Simulation summary

DD-PBE0 on HSE06 geometries run on monoclinic ZrO2 (P2_1/c, #14), Mn substituting for Zr (Mn_Zr), charge -1, spin 2, about C1 symmetry, nucleus: Zr with 7 O at 2.05 to 2.28 Å, 3.13 Å from the atom with the most spin (remark: not checked against measurements) finished: quadrupolar coupling constant of ⁹¹Zr = -24.4 MHz